Calculated properties

Crystal & Space group & Case & Method & Remark & Result \\
\hline
InGaZnO4 in a low-density amorphous state at 5.24 g/cm³ & - & O atom (bonded to 1 In, 1 Ga and 1 Zn; 3.93 Å from the defect) at interstitial H (charge +1; as a hydroxyl; nearest metals Ga at 2.4 Å, Ga at 2.6 Å, In at 2.8 Å, In at 3.1 Å and Zn at 3.3 Å) & DFT-r2SCAN & not checked against measurements; a learned potential made the glass; includes a lasting rearrangement of the glass; without the cell's charged background, about 0.2 eV higher per unit of positive charge; with the core hole its sign may differ & initial-state O 1s binding-energy shift (relative to its element's mean in the defect-free film) 0.27 eV; initial-state O 1s binding-energy shift (relative to the same atom without the defect) 0.04 eV \\
w-AlN & - & Si–B defect pair (Si(Al)–B(Al)), charge 0, spin 1/2, about C1 symmetry, nucleus: Al with 4 N at 1.89 to 1.94 Å, 3.09 Å from the atom with the most spin & r2SCAN on HSE06 geometries & the isotropic part lacks core polarization & isotropic ²⁷Al hyperfine coupling a 31.3 MHz; axial ²⁷Al hyperfine coupling b (A∥ = a + 2b) 1.90 MHz \\
the gas-phase dissociative ionization e⁻ + TeH(OtBu) → TeH + OtBu⁺ (rearranged) + 2 e⁻ & - & - & B2GP-PLYP-D3(BJ)//ωB97X-D3(BJ) & not checked against measurements & thermochemical threshold energy at 0 K 7.94 eV \\
hydroxylated (-111)-oriented monoclinic HfO2 surface with 2.3 × 10¹⁴ terminal and 2.3 × 10¹⁴ bridging OH per cm² & - & band of the bend of OH bonded to two Hf (mixed with the Hf-O stretch of OH bonded to two Hf; the lower in wavenumber of 2 such; one mode per cell) at the reacting site before the step O-HfCl3* + H2O → O-HfCl2(OH)* + HCl (earlier: HfCl4 binds at O-H and loses Cl as HCl), 1.3 nm² supercell & rev-vdW-DF2 & not checked against measurements & infrared intensity (per cell, field normal to the surface) 16 km/mol \\
O vacancy with added N near the amorphous SiO2/amorphous InGaZnO4 interface & - & at a depth of 3.1 Å in amorphous InGaZnO4 from interface 2 & DFT-r2SCAN & one site in one model; a lower structure may be missing; the passivant doesn't stay bonded at the defect; includes a wider rearrangement of the stack; an unsure charge correction; its depth differs with its charge; not checked against measurements & binding energy (positive if bound) relative to a free N atom (Fermi level at the VBM of amorphous InGaZnO4) 5.71 eV; binding energy (positive if bound) relative to a free N atom (Fermi level at mid-gap of amorphous InGaZnO4) 3.44 eV \\
Al8SbAs7 & F-43m, No. 216 & N in an interstitial position (N(i)), atomically ordered alloy & r2SCAN with HSE06 band edges & a lower state may be missing; such peaks were too low in GaN & emission peak if radiative (hole capture at charge -3) 0.97 eV \\
the reaction Rh(cod)(Cp)* → Rh(Cp)* + cod* on Rh(111) precovered with 7.6 O per nm² & - & 1.57 nm² cell, cod: 1,5-cyclooctadiene & optB88-vdW//rev-vdW-DF2 & the same calculation in rev-vdW-DF2 missed its lab check on clean surfaces' barriers; the layer has a lower arrangement that the search missed; the saddle has no imaginary mode on a rigid slab; the search may have missed a lower arrangement of the layer; DFT didn't follow the whole path; the clean surface's value is doubtful & energy of the transition state less that on the clean surface, both relative to the gas 0.16 eV \\
W(110) with a terrace F coverage of 0.9 nm⁻² & - & etch step *WOF2 + *F → WOF3(g) (the W is an adatom, and takes F from the terrace), surface unit cell of 1.13 nm² & RPBE//r2SCAN+rVV10 & not checked against measurements; the open-shell product is less sure; the saddle may be that of another motion & overall barrier (largest rise from any state to a later one, desorption included) 3.08 eV \\
bare Pd(111) & - & N atom (bonded to 2 C and Hf; one of 2 alike) of intact adsorbed Hf(NMe2)4, coverage 0.95 per nm² & PBEsol ΔSCF on r2SCAN+rVV10 geometries & its lab check passed, but had no case like this & core-level N 1s binding energy (from the Fermi level, calibrated to one measured line) 397.65 eV \\
amorphous ternary oxide containing gallium and zinc in a mole ratio of 2 to 1 & - & O atom (bonded to 1 Ga and 2 Zn; 2.96 Å from the defect) at interstitial H (charge -1; as a hydroxyl; nearest metals Ga at 2.4 Å, Zn at 2.5 Å, Zn at 2.6 Å, Zn at 2.6 Å and Ga at 2.7 Å) & DFT-r2SCAN & not checked against measurements; a learned potential made the glass; metals trap two of the electrons; includes a lasting rearrangement of the glass; without the cell's charged background, about 0.2 eV higher per unit of positive charge; with the core hole its sign may differ & initial-state O 1s binding-energy shift (relative to its element's mean in the defect-free film) -0.54 eV; initial-state O 1s binding-energy shift (relative to the same atom without the defect) 0.08 eV \\
amorphous SiO2 of low density & - & reaction Si-O + H2 → Si-H + H-O of one molecule with one Si-O bond, at one 1.62 Å bond picked as typical, with the attacked Si bonded to 4 O, and the leaving O to 2 Si at an angle of 129° to the bond & r2SCAN on r2SCAN+rVV10 geometries & the same calculation in r2SCAN+rVV10 missed its lab check on reaction energies; the glass is a bond-switching model & reaction energy (from the free gas and the empty glass, negative if favourable) 1.71 eV \\
surface reaction NH3_ads → NH2_ads + H_ads on Mo(321) with 1.2 × 10¹⁴ cm⁻² of preadsorbed C6H6 & - & 1.67 nm² surface supercell & RPBE//rev-vdW-DF2 & any barrier to entering the layer is left out & energy of the transition state relative to the gas-phase reactant 0.06 eV \\
gaseous Se(NEt2)(OH) & - & name: (diethylamido)(hydroxo)selenium & G0W0@ωB97X-D3(BJ)//ωB97X-D3(BJ) & - & binding energy of occupied level 1 (counted from the highest, with levels of like energy grouped) 8.6 eV; binding energy of occupied level 2 (counted from the highest, with levels of like energy grouped) 9.2 eV; binding energy of occupied level 3 (counted from the highest, with levels of like energy grouped) 11.0 eV; binding energy of occupied level 4 (counted from the highest, with levels of like energy grouped) 12.4 eV; binding energy of occupied level 5 (counted from the highest, with levels of like energy grouped) 12.6 eV; binding energy of occupied level 6 (counted from the highest, with levels of like energy grouped) 13.0 eV \\
(100) HfF4 & - & ligand transfer F* + In(CH3)3 → CH3* + InF(CH3)2, which hands CH3 to a top Hf atom (originally bonded to 6 F), surface unit cell of 1.52 nm² & ωB97M-V//r2SCAN+rVV10 & not checked against measurements & adsorption energy before reaction (negative if bound) -1.09 eV; reaction energy (from the separated reactants to the separated products) 1.00 eV; reaction energy (from the separated reactants to the adsorbed products, before desorption) -1.17 eV; desorption energy of the gaseous product 2.17 eV \\
ferroelectric LiNbO3 & - & Sc-for-Nb substitution (Sc(Nb)) & DFT-r2SCAN & this charge state isn't settled & Bader charge of the Sc atom (defect charge +4) 2.10 e; Bader charge of the Sc atom (defect charge +2) 2.10 e; Bader charge of the Sc atom (defect charge +1) 2.08 e; Bader charge of the Sc atom (defect charge -2) 2.11 e \\
antipolar o-Hf0.5Zr0.5O2 (Pbca) with 3.12% of cation sites occupied by Ga and 3.12% by P & - & relaxed lattice parameters and positions (zero stress), one Hf15Zr15GaPO64 SQS, no configurational averaging & HSE06 on r2SCAN+rVV10 geometries & not checked against measurements & calculated band gap (counting any defect levels) 5.4 eV \\